Calculated properties

crystal & space group & system & functional & remark & result \\
\hline
GaIn7Sb8(100) surface & P-4m2 & - & HSE06, as a correction to r2SCAN+rVV10 & - & HSE06 ionization potential 4.74 eV; E_vac − E_CBM (HSE06, most stable face) 4.12 eV \\
SnCaF6(01-12) surface & R-3 & - & HSE06, as a correction to r2SCAN+rVV10 & - & HSE06 ionization potential 11.75 eV; E_vac − E_CBM (HSE06, most stable face) 3.65 eV \\
beta-ZrNI(0001) surface & - & - & HSE06, as a correction to r2SCAN+rVV10 & - & HSE06 ionization potential 5.64 eV; electron affinity χ calculated with HSE06 4.20 eV \\
Si3As4(100) surface & P-43m & - & HSE06, as a correction to r2SCAN+rVV10 & - & HSE06 ionization potential 5.27 eV; electron affinity χ calculated with HSE06 4.38 eV \\
RuNdSr2O6(11-1) surface & C2/m & - & HSE06, as a correction to r2SCAN+rVV10 & from the mean of two faces 0.7 eV apart; about 1.4 eV more on a face of like energy; 4f levels left out & HSE06 ionization potential 4.98 eV; electron affinity χ calculated with HSE06 2.52 eV \\
Cs2Hg2NiBr8 & C2/m & (11-1) surface & HSE06, as a correction to r2SCAN+rVV10 & about 0.6 eV less on a face of like energy & HSE06 ionization potential 6.64 eV; E_vac − E_CBM (HSE06, most stable face) 3.61 eV \\
Cd3HgSe4(110) surface & P-43m & - & HSE06, as a correction to r2SCAN+rVV10 & - & HSE06 ionization potential 6.12 eV; E_vac − E_CBM (HSE06, most stable face) 5.00 eV \\
RuDyCa2O6(111) surface & C2/m & - & HSE06, as a correction to r2SCAN+rVV10 & about 0.8 eV less on a face of like energy; 4f levels left out & HSE06 ionization potential 6.25 eV; electron affinity χ calculated with HSE06 3.85 eV \\
Zn4TeSe3(110) surface & P-43m & - & HSE06, as a correction to r2SCAN+rVV10 & - & HSE06 ionization potential 6.03 eV; electron affinity χ calculated with HSE06 3.86 eV \\
corundum-type In2S3(01-12) surface & - & against: CdTe & HSE06, as a correction to r2SCAN+rVV10 & - & HSE06 ionization potential 6.75 eV; electron affinity χ calculated with HSE06 5.26 eV \\
HoAgSeS & P3m1 & (11-20) surface & HSE06, as a correction to r2SCAN+rVV10 & 4f levels left out & HSE06 ionization potential 5.61 eV; electron affinity χ calculated with HSE06 2.82 eV \\
wurtzite-derived MgGeN2(010) surface & - & atoms: as cut & HSE06, as a correction to r2SCAN+rVV10 & - & HSE06 ionization potential 6.29 eV; electron affinity χ calculated with HSE06 2.11 eV \\
Rb2ZnGeTe4 & I-42m & (110) surface & HSE06, as a correction to r2SCAN+rVV10 & about 2.6 eV more on a face of like energy & HSE06 ionization potential 3.24 eV; E_vac − E_CBM (HSE06, most stable face) 2.12 eV \\
Sn2RbCsO3(0001) surface & R-3m & - & HSE06, as a correction to r2SCAN+rVV10 & - & HSE06 ionization potential 2.63 eV; electron affinity χ calculated with HSE06 1.03 eV \\
Ga2MgTe4(0001) surface & P-3m1 & - & HSE06, as a correction to r2SCAN+rVV10 & - & HSE06 ionization potential 4.85 eV; E_vac − E_CBM (HSE06, most stable face) 4.06 eV \\
beta-NaFeO2-type ZnGeN2(010) surface & - & atoms: as cut & HSE06, as a correction to r2SCAN+rVV10 & - & HSE06 ionization potential 6.40 eV; electron affinity χ calculated with HSE06 3.10 eV \\